DFT results

Sr3Ni6Zn2Ge [No. 164]; r²SCAN; width of the hyperbolic range of photon energy: 0.16 eV; chroma C*: 3; lightness L*: 75; redness a*: -1; yellowness b*: -3; least plasma energy over polarisations: 1.19 eV